Simulation summary

amorphous InGaZnO4 with a low mass density of 5.53 g cm⁻³, O atom (neighbours Zn at 1.91 Å (which has 3 O), Ga at 1.93 Å (4 O), Zn at 2.12 Å (4 O), In at 2.26 Å (5 O); 2.48 Å from the defect) at an O vacancy (charge +2; the missing O was bonded to 2 In and 1 Zn; nearest metals In at 2.2 Å, In at 2.4 Å, Zn at 2.6 Å, Zn at 3.7 Å and Zn at 3.7 Å) by LAK on r²SCAN geometries (remark: such values missed their lab check; a learned potential made the glass) -> nuclear quadrupole coupling constant C_Q of ¹⁷O 2.60 MHz, asymmetry η_Q of the quadrupole coupling tensor 0.80
amorphous SiO2 with 4.1 OH per nm², reaction O-H* + MoO2Cl2 → O-MoO2Cl* + HCl at a full inhibitor layer of HCOOH (bound by HCOOH + OH* → CHO2* + H2O; 4.1 per nm²), less one molecule per cell,, 1.45 nm² cell by HSE06-D3(BJ)//r²SCAN+rVV10 (remark: not checked against measurements; one patch of a glass that a learned potential made; the slab has a lower form) -> apparent barrier (transition state vs. separated reactants) 0.37 eV, activation energy E_a referenced to the adsorbed state 1.50 eV, reaction energy with the products still adsorbed, referenced to the separated reactants -0.19 eV, ΔE_r for non-interacting reactants going to non-interacting products 0.26 eV